Calculations on the band of the symmetric Si-C stretch of CH3 bonded to Si (mixed with the motion of the slab's own bonds; symmetric Si-O stretch of O bonded to two Si; one mode per cell) at the reacting site after the step O-H* + SiMe3(NMe2) → O-SiMe2(NMe2)* + CH4 on SiO2 (amorphous, surface OH: 4.1 nm⁻²) (slab model with a cell area of 1.5 nm²) with rev-vdW-DF2 (remark: one small patch, and a learned potential made the glass; the product may have lower forms) yield a ⟨d⟩ of the stretching bonds of 1.863 Å. With ωB97M-V/SMD//B3LYP-D4, we obtain for the second transition state for Si–O bond cleavage by aqueous F⁻ in the SiO2 cluster model Si(OH)2F-OSiH3 (1 further explicit water, etchant at 1 mol/L, associative path; at this point: Si-O breaks and H transfer) a Si-O WBO (bond to leaving group) of 0.15, an intrinsic atomic orbital partial charge on the central silicon atom of 2.01 e and a partial charge on the leaving oxygen from intrinsic atomic orbital analysis of -1.08 e. Calculations on a surface Ga atom (bonded to 3 O, and to N of the adsorbate; 1.6 Å below the adsorbate-free surface's top heavy atom) beside the adsorbed product of the step OH* + N2H4 → NHNH2* + H2O on hydroxylated β-Ga2O3(010) (5.8 terminal OH/nm², 5.8 bridging OH/nm²) (0.73 nm⁻² coverage) with r2SCAN ΔSCF on r2SCAN+rVV10 geometries (remark: its lab check passed, but had no case like this; the product may have lower forms) yield a Ga 2p3/2 binding energy shift relative to the substrate peak of -0.11 eV, an initial-state contribution to the Ga 2p3/2 core-level shift relative to the substrate peak of -0.03 eV and a Ga 2p3/2 XPS shift due to final-state effects, measured from the substrate's own peak of -0.08 eV. Calculations on a W atom (bonded to 6 F, and to N of the surface) of intact adsorbed WF6 on non-crystalline Si3N4 with 4.3 F and 4.3 NH terminations per nm² (0.86 nm⁻² coverage) with PBEsol ΔSCF on r2SCAN+rVV10 geometries (remark: its lab check passed, but had no case like this; one small patch, and a learned potential made the glass; the surface is metastable, as it has a lower form; its calibration, in a metal, may not carry over; at best metastable, as a reacted form is lower; less sure, as electrons probably drifted into a level that the hole pulls down; functionals disagree widely; less sure for a transition metal in a compound) yield a W 4f7/2 core-level binding energy (CLBE, from the surface's pre-adsorption vacuum level, aligned to one measured peak) of 42.11 eV. With PBEsol + harmonic transition-state theory on rescaled r2SCAN geometries and vibrations, we obtain for O migration by the interstitial mechanism in MoSi2 in I4/mmm (in the fastest direction, within the (001) plane) (remark: not checked against measurements) a log10 diffusivity (m²/s, T = 100 °C) of -18.4, a log10 diffusivity (m²/s, T = 400 °C) of -12.8, a log10 diffusivity (m²/s, T = 800 °C) of -10.2, a diffusion E_a (local Arrhenius slope, 400 °C) of 0.93 eV and a log₁₀[D₀/(m² s⁻¹)] at 400 °C of -5.8. Calculations on tin at the (001) twist boundary (Σ5) of fcc rhodium (substitutional at Rh site, 2.77 solute atoms/nm²) with r2SCAN + Landauer transport (remark: this method missed its lab check on pure metals' clean boundaries; may not be converged) yield an increase in resistance-area product over the clean boundary of 0.181 fΩ m², an area-specific resistance of 0.579 fΩ m², an average reflection probability R of 57.9 % and a Landauer G/A of 1.001 ×10¹⁵ S/m². Calculations on La on Hf's site next to interstitial H in HfZrO4 in Pc (polar orthorhombic phase, Hf and Zr in alternate (001) planes, charge -1, spin 1/2, about C1 symmetry, nucleus: O with 1 H at 1.02 Å, 1 Hf at 2.09 Å, 1 Zr at 2.22 Å and 1 La at 2.48 Å, 3.51 Å from the atom with the most spin) with r2SCAN on HSE06 geometries (remark: this charge is never the stable one; in a test radical the isotropic part was over 25% off the all-electron value) yield a ¹⁷O isotropic hyperfine coupling constant of -77.7 MHz and a ¹⁷O anisotropic hfi parameter (A∥ − a)/2 of -11.6 MHz. With r²SCAN, we obtain for the Cl-for-O substitution in amorphous Ga-Zn oxide with 5 Ga to every 1 Zn (charge +1, as a chloride ion, with Cl bonded to Ga at 2.28 Å, Ga at 2.53 Å) (remark: a learned potential made the glass) a harmonic frequency of the defect's highest localized mode with the host clamped of 312 cm⁻¹ and a net Bader charge of that chlorine atom of -0.62 e. With RPBE//rev-vdW-DF2, we obtain for the reaction CH3OH* → CH3O* + H* on Mo(321) precovered with 2.4 (Cp) per nm² (1.67 nm² cell) (remark: the layer has a lower arrangement that the search missed; the clean surface's cell may differ in width) a transition-state energy relative to that on the clean surface, both referenced to the gas phase of 0.59 eV. With ωB97X-D3(BJ), we obtain for the reaction of HfF3I with HI to form HfF2I2 and HF in the gas phase a length of the new hafnium–iodine bond in the first reaction product of 2.66 Å, a Mayer's bond order for the new hafnium-iodine bond in the first-listed product of 1.16, a charge on Hf in the first product from Hirshfeld population analysis of 0.72 e, a d(H–F) of the new bond in the second product of 0.93 Å and a Mayer bond order (MBO) of the newly formed H–F bond in the second product of 0.97. With rev-vdW-DF2, we obtain for subsurface interstitial H under the ferromagnetic Co(0001) surface (the most weakly bound atom of an adsorbed layer of 10.5 H atoms/nm² (5 per cell), with the others left on the surface, most stable site up to 2.15 Å deep) a H z-coordinate relative to the top atoms of the clean slab (positive towards vacuum) of -0.85 Å, a minimum H–Co interatomic distance of 1.70 Å, a minimum separation between this H and the remaining H adatoms of 3.09 Å, a Bader charge on H of -0.25 e and a ΔM_slab of -1.3 μ_B. With HSE06 on r2SCAN geometries, we obtain for the Ia-3 phase of In2O3 with boron incorporated at 3.12% of its indium sites (9.5×10²⁰ dopants per cm³) (charge-neutral periodic doping, site bonded to 6 oxygen atoms, cell fixed to the undoped r2SCAN lattice, dopant site symmetry 1, no spin-orbit interaction) (remark: not checked against measurements; another form is close in energy, and other methods may prefer it; other states lie between the host-like edges) a calculated HOMO–LUMO gap of the doped supercell over the sampled k-points of 2.320 eV. With r2SCAN molecular dynamics, we obtain for the recoil ejection of Cl from the surface of H/Si(100)-(2×1) (1 H per dimer atom) + HCl (3.4 nm⁻²) (kick along the outward normal to the Cl atom, which has 1 Cl-Si bond to the surface and is outermost, 1.18 nm² cell at 0 K, one trajectory after a recoil of 4.685 eV, the departing fragment being the kicked atoms with any ligands that hung on them, less any that have broken away) a surface-ward force on the departing fragment at 10.31 fs of 2.06 eV/Å, a surface-ward force on the departing fragment at 22.53 fs of 2.52 eV/Å, a surface-ward force on the departing fragment at 37.93 fs of 2.62 eV/Å, a surface-ward force on the departing fragment at 59.93 fs of 2.77 eV/Å and a surface-ward force on the departing fragment at 136.93 fs of 1.52 eV/Å. Calculations on wurtzite-type GaN with beryllium substituted on 8.33% and hafnium on 8.33% of the cation sites (fully relaxed, single Ga40Be4Hf4N48 SQS) with DFT-LDA (remark: not checked against measurements) yield an a lattice parameter of 3.159 Å and a c of 5.111 Å. Calculations on the reaction O-H* + Ti(NMe2)4 → O-Ti(NMe2)3* + HNMe2 (first ligand exchange) on 4H-SiC(0001) slab whose top Si atoms each carry one OH (0.98 nm² simulation cell) with rev-vdW-DF2//r2SCAN+rVV10 (remark: not checked against measurements; includes a rearrangement after desorption; on the hexagonally stacked one of this polytype's two terraces) yield a product desorption energy of -0.26 eV. Calculations on the zirconium-zirconium pair (Zr_{Al}–Zr_{Al}) in corundum (alumina) (defect charge of 0) with r²SCAN (remark: the ground state's spin is unsure) yield a q_Bader(O) averaged over 3 atoms 1.7 Å from the defect center of -1.54 e, a q_Bader(O) averaged over 6 atoms 2.9 Å from the defect center of -1.60 e, a q_Bader(Al) averaged over 5 atoms 3.0 Å from the defect center of 2.51 e and a q_Bader(O) averaged over 2 atoms 4.6 Å from the defect center of -1.68 e.